DFT results

[rev-vdW-DF2] an adlayer of Cp on Sc/Si-terminated ScSi(010) (axes c < a < b), 1.16 nm² cell (remark: not checked against measurements): E_f per adsorbate at 0.9 nm⁻² (average, referenced to CH₄(g) and H₂(g)) = 3.97 eV, E_f per adsorbate at 1.7 nm⁻² (average, referenced to CH₄(g) and H₂(g)) = 3.98 eV, E_f per adsorbate at 2.6 nm⁻² (average, referenced to CH₄(g) and H₂(g)) = 4.08 eV, E_f per adsorbate at 3.4 nm⁻² (average, referenced to CH₄(g) and H₂(g)) = 4.17 eV, E_f per adsorbate at 4.3 nm⁻² (average, referenced to CH₄(g) and H₂(g)) = 4.69 eV, E_f per adsorbate at 5.2 nm⁻² (average, referenced to CH₄(g) and H₂(g)) = 5.00 eV
[r²SCAN+rVV10] pseudomorphic V on Cu(100), 2 monolayers: E_vac − EF = 5.12 eV, shortest adlayer–Cu(substrate) interatomic distance, first adlayer = 2.66 Å, Bader atomic charge averaged over the first layer = 0.39 e, absolute Hirshfeld spin moment per atom of the top layer = 0.00 μ_B, d-band center of the top layer relative to the Fermi level = 0.69 eV
[HISS] substitutional N on the O site in amorphous In-Zn-O (In:Zn = 1:5), n-type limit (EF at the CBM), ½N₂ and ½O₂ reservoirs, O site with pre-defect bonds Zn–O 1.96, 1.98, 2.00 Å and In–O 2.23 Å (remark: a learned potential made the glass; not checked against measurements, and a related check on crystals missed; a single hole may be bound too weakly; one site in one model): formation energy of the defect in the 0 charge state = 4.77 eV
[r²SCAN ΔSCF on r²SCAN+rVV10 geometries] non-crystalline HfO₂ carrying 6.7 OH per nm² of surface, Br atom (no bond to the surface; accepting 5 H bonds from O) of reacted HBr (split into Br (with no bond to the surface) and H (on O)), adsorbed at a surface density of 0.84 × 10¹⁴ per cm² (remark: its lab check passed, but had no case like this; one small patch, and a learned potential made the glass; other products may be lower): Br 3d5/2 XPS binding energy referred to the vacuum level of the surface before adsorption and calibrated to a single measured peak = 72.59 eV
[PBE0-D3(BJ)//ωB97X-D3(BJ)] gas-phase dissociative ionization e⁻ + MgH(OMe) → MgH⁺ + OCH3 + 2 e⁻ (remark: not checked against measurements): 0 K thermochemical threshold energy = 10.92 eV
[r2SCAN meta-GGA] Pb-doped polar orthorhombic HfO₂ (Pca2₁) with Pb on 6.25% of cation sites and charge-compensating vacancies on 3.12% of O sites, 0 GPa, Hf₃₀Pb₂O₆₂ quasirandom supercell, single configuration (remark: not checked against measurements): a-axis length = 5.280 Å, lattice parameter b = 5.023 Å, cell length c = 5.097 Å
[ωB97X-D3(BJ)] the reactant complex of the gas-phase protolysis WOCl4 + (CH3)2NNH2 → WO(CH3N(CH3)NH)Cl3 + HCl, singlet: entropy minus the summed entropies of the isolated reactants, all at 1 bar and 298 K = -173.4 J/(mol K), net charge of the first reactant fragment from Hirshfeld population analysis = -0.17 e
[rev-vdW-DF2] Al(NMe2)3 adsorbed on bare Cu(111), associative (non-dissociative) adsorption at 0.67 nm⁻²: minimum Al-Cu distance between adsorbate Al and surface Cu = 2.58 Å
[BEEF-vdW on rev-vdW-DF2 geometries] bare Ru(0001), ordered monolayer of the phosphonic acid C6H7O3P (R-PO(OH)2 → RPO3* + H2, R = phenyl) (remark: this kind of calculation missed its lab check): most favourable monolayer density in terms of energy per molecule (of 3.17, 3.97 and 4.54) = 3.97 molecules/nm²
[HSE06 hybrid DFT] N vacancy in the vicinity of the a-Si₃N₄/a-Al₂O₃ interface, interface 2, depth 0.2 Å into a-Si₃N₄, CN(Al) = 2, CN(Si) = 2 (remark: one site in one model): net spin moment of the cell at charge 0 = 1 μ_B, shortest Si–Al separation across the vacancy, charge state 0 = 2.43 Å, largest local magnetic moment by Hirshfeld analysis, on Si, charge state 0 = 0.29 μ_B
[transition-state theory on HSE06-D3(BJ)//r²SCAN+rVV10] Mo(C₆H₆)* on a-Al₂O₃ (7.2 OH/nm², formed via Mo(C₆H₆)₂ → Mo(C₆H₆)* + C₆H₆), reaction Mo(C6H6)* + H2 → MoH(C6H6)* + H* (with that H on an atom that held the fragment), at a gas pressure of 10 Pa, in a 1.11 nm² simulation cell (remark: not checked against measurements; a lower path may exist; one patch of a glass that a learned potential made; the precursor's own reaction is doubtful; the saddle may be that of another motion; the slab has a lower form; with estimated vibrations): base-10 logarithm of the unimolecular rate constant from the adsorbed state in s⁻¹ at 250 °C = -7.5
[rev-vdW-DF2] surface reaction SiClI₃* → SiClI₂* + I* on the Ni-terminated δ-Ni₂Si(100) surface (axes b < a < c) (remark: not checked against measurements; a bond is so stretched that an adsorbate may be little more than its pieces): reaction energy with each species adsorbed separately = -2.20 eV
[PBE0-D3(BJ)//ωB97X-D3(BJ)] protolytic ligand substitution of TaCl₅(g) with CH₃CH(CH₃)OH(g) that produces Ta(CH₃CH(CH₃)O)Cl₄(g) and releases HCl(g) (remark: the same calculation in ωB97M-V missed its lab check on activation energies): Δ‡H at 298 K (singlet PES, referenced to separated reactants) = -19.9 kJ/mol
[ωB97M-V with measured sublimation enthalpies and rev-vdW-DF2's formation energy of the solid] reaction TiCl4(g) + 2 SiCl4(g) + 6 H2(g) → TiSi2(s) + 12 HCl(g) (remark: this method missed its lab check): 298 K reaction enthalpy = 8.08 eV
[ωB97M-V//ωB97X-D3(BJ)] the gas-phase dissociative electron attachment e⁻ + CrOBr3 → CrOBr2⁻ + Br (remark: not checked against measurements; unsure, as CCSD(T) disagrees): 0 K thermochemical threshold energy = -1.85 eV
[transition-state theory on rev-vdW-DF2//r²SCAN+rVV10] otherwise adsorbate-free Si(001)-2×1 at +3.0% in-plane strain, reaction H* + H* → H2(g) (recombinative desorption) at the two atoms of one dimer (Si-H and Si-H), in-plane supercell area 2.51 nm² (remark: r2SCAN+rVV10 missed its lab check on barriers): decadic logarithm of the kinetic constant for passing over the barrier, k in s⁻¹, at 400 °C = -3.4, decadic logarithm of the kinetic constant for passing over the barrier, k in s⁻¹, at 600 °C = 0.5, decadic logarithm of the kinetic constant for passing over the barrier, k in s⁻¹, at 800 °C = 2.9, decadic logarithm of the kinetic constant for passing over the barrier, k in s⁻¹, at 1000 °C = 4.6
[PBE0-D3(BJ)//ωB97X-D3(BJ)] gas-phase dissociative electron attachment e⁻ + Ti(OtBu)2 → Ti(OtBu) + OtBu⁻ (remark: not checked against measurements; a ground state's spin is unsure): 0 K thermochemical threshold energy = 3.42 eV
[rev-vdW-DF2] Te on S's site in free-standing monolayer 1T-HfS2 (remark: one charge is never the lowest in HSE06 (negative U); such values missed their lab check): (+1/+2) thermodynamic transition level above the valence band edge = -0.54 eV, (+1/+2) thermodynamic transition level below the conduction band edge = 1.76 eV, defect level ε(+2/+1) with respect to the vacuum level = -7.06 eV
[r²SCAN on r²SCAN+rVV10 geometries] pristine am-InGaZnO₄ surface, surface O atom (bonded to Zn and 2 In, and to Mg of the adsorbate; 1.8 Å below the adsorbate-free surface's top heavy atom) beside reacted MgCp2 (split into C5H5Mg (on O and Zn) and C5H5 (on In)), adsorbed at a surface density of 0.86 × 10¹⁴ per cm² (remark: one small patch, and a learned potential made the glass; other products may be lower): net Bader charge of the oxygen atom in the ground state = -1.33 e, net Bader charge of the core-ionized oxygen atom, core-hole charge included = -0.84 e
[r²SCAN+rVV10] Ca-doped polar orthorhombic Hf₀.₅Zr₀.₅O₂ (Pca2₁) with Ca on 6.25% of cation sites and charge-compensating vacancies on 3.12% of O sites, biaxially strained (-2%) (001) film, one Hf₁₅Zr₁₅Ca₂O₆₂ special quasi-random supercell, monodomain state, direction 1 the long axis and direction 3 the polar axis, with P measured from fluorite (remark: not checked against measurements): stiffness matrix element C44 = 87 GPa, stiffness matrix element C55 = 84 GPa, stiffness matrix element C66 = 121 GPa
[rev-vdW-DF2//r²SCAN+rVV10] a-SiO₂ with 4.1 Si-CH₃ groups/nm², etch step (*O)3Si(CH3) + HCl(g) → (*O)2SiCl(CH3) + *OH (HCl breaking the Si-O back bond), initial d(Si-O) = 1.62, 1.64, 1.67 Å and d(Si-C) = 1.85 Å at the reacting Si, 1.62 Å bond broken, cell area 1.45 nm² (remark: not checked against measurements; may include the release of crowding strain; one patch of a glass that a learned potential made; one site of one small amorphous model): ΔE (separated reactants → product) = 0.55 eV
[HSE06 ΔSCF on r²SCAN+rVV10 geometries] clean β-Si₃N₄(0001) slab, C atom (in CH3; bonded to 3 H, and to Si of the surface; one of 3 alike) of reacted GaMe3 (split into Ga (on N) and 3 × CH3 (on Si)), adsorbed at a surface density of 0.67 × 10¹⁴ per cm² (remark: its lab check passed, but had no case like this; the surface is metastable, as it has a lower form; other products may be lower): C 1s XPS binding energy referred to the vacuum level of the surface before adsorption and calibrated to a single measured peak = 289.44 eV
[rev-vdW-DF2] Co(CO)₄ adsorbed on the Si-terminated (111) face of CoSi₂ after preadsorption of 3.6 CO species per nm², slab cell with a surface area of 1.12 nm²: nearest surface Si distance from adsorbate Co = 2.46 Å, minimum Co-Co bond length between adsorbate and surface = 2.73 Å, nearest surface Co distance from adsorbate C = 1.82 Å, nearest surface Si distance from adsorbate C = 2.14 Å, nearest surface Si distance from adsorbate O = 1.85 Å, max. Co-C bond length (adsorbate) = 1.85 Å
[LAK] rhombohedral Pt₄Lu₃ [R-3], r2SCAN-optimized geometry: average Fermi velocity = 5.33 ×10⁵ m/s
[r2SCAN meta-GGA] fcc aluminium, migration of the fluorine interstitial, path: the lowest for long-range travel (remark: the same calculation in PBEsol missed its lab check): lowest principal component of the activation elastic dipole tensor, transition state minus the orientation average of the ground state (positive if the crystal expands) = 1.7 eV, middle principal value of the elastic dipole difference between the transition state and the orientational average of the ground state, positive for expansion = 2.7 eV, maximum eigenvalue of the elastic dipole difference P_saddle − ⟨Pgs⟩, with ⟨ ⟩ the average over orientations (positive = expansive) = 2.8 eV
[r2SCAN meta-GGA] Cl at the Cu/TaN coincidence phase boundary, (111) plane of Cu against the Ta-terminated (0001) plane of WC-type TaN, energetically preferred interstitial site, solute coverage of one atom per 0.66 nm², surface unit cells matched 4:3, relative rotation 30°, -0.6% and -0.6% strain on TaN (remark: not checked against measurements; an idealized interface, with no sites tried inside the TaN): ΔE_seg (bulk Cu substitutional reference, negative = exothermic segregation) = 0.60 eV
[r²SCAN-D4//ωB97X-D3(BJ)] gas-phase dissociative electron attachment e⁻ + Si(OMe)4 → Si(OMe)3 + OCH3⁻ (remark: not checked against measurements): 0 K thermochemical threshold energy = 3.57 eV
[HSE06//r²SCAN+rVV10] 4H-SiC(0001), with one H on each top Si atom, after adsorbing 24.4 O per nm², removal of one surface atom as SiH(g), 0.98 nm² slab cell (remark: not checked against measurements; a rebuilt layer, which a real surface needn't reach; an upper bound; on the hexagonally stacked one of this polytype's two terraces): removal energy of the most easily removed site found, with surface species providing any ligands = 10.61 eV
[LAK on r²SCAN geometries] amorphous oxide with a metal composition of In:Ga:Zn = 1:3:6, Ga atom (bonded to 4 O; 2.34 Å from the defect) at interstitial H (charge -1; as H on metal; nearest metals Zn at 1.6 Å, Zn at 1.7 Å, Ga at 2.3 Å, Zn at 2.9 Å and Zn at 3.0 Å) (remark: such values missed their lab check; a learned potential made the glass; usually not the lowest form at this charge): ⁷¹Ga quadrupole coupling constant (C_Q) = -19.4 MHz
[r2SCAN meta-GGA] orthorhombic Al₂Ba₃Ge₂ [Immm], relaxed using the r2SCAN functional, a the shortest axis and c the longest: specific Sharvin conductance, (001) plane = 0.0461 ×10¹⁵ S/m², specific Sharvin conductance, (100) plane = 0.241 ×10¹⁵ S/m², specific Sharvin conductance, (010) plane = 0.158 ×10¹⁵ S/m², specific Sharvin conductance, (110) plane = 0.224 ×10¹⁵ S/m², specific Sharvin conductance, (101) plane = 0.235 ×10¹⁵ S/m², specific Sharvin conductance, (011) plane = 0.153 ×10¹⁵ S/m²
[r2SCAN meta-GGA] indium gallium oxide (amorphous, 2 In per 1 Ga), In atom (with a share of the trapped electrons; neighbours O at 2.07, 2.13, 2.17 and 2.34 Å; nearest metal Ga at 2.88 Å; 1.51 Å from the defect) at an O vacancy (charge 0; the missing O was bonded to 2 In and 1 Ga; nearest metals In at 1.5 Å, In at 1.8 Å, Ga at 1.9 Å, Ga at 3.5 Å and In at 3.6 Å) (remark: a learned potential made the glass): change in atomic-sphere s occupancy Δns (same atom, with the defect minus without) = 0.11
[RPBE ΔSCF on r²SCAN+rVV10 geometries] clean Mo(110), surface Mo atom (bonded to 10 Mo, and to 2 C of the adsorbate; 0.1 Å above the adsorbate-free surface's top heavy atom; one of 3 alike) beside the adsorbed product of the step RuCp2 → Ru(C5H5)* + C5H5*, adsorbed at a surface density of 0.89 × 10¹⁴ per cm² (remark: its lab check passed, but had no case like this; the product may have lower forms): molybdenum 3d5/2 electron binding energy below the Fermi level after calibration against a single experimental peak = 227.80 eV, Mo 3d5/2 binding energy shift relative to the substrate peak = -0.09 eV